Calculated properties

Compound & Symmetry & Case & Theory & Remark & Ionisation energy [eV] \\
\hline
ScSnSbTe$_{4}$ & R3m & two-dimensional crystal, 1 monolayer & vdW-DF2 & doubtful & 4.58 \\